Simulation summary

Sn8Ge7Si in P3m1 was studied in vdW-DF3-opt2 (remark: doubtful), where its density of states within about 0.4 eV of the Fermi level equals 0.162 states/eV per atom.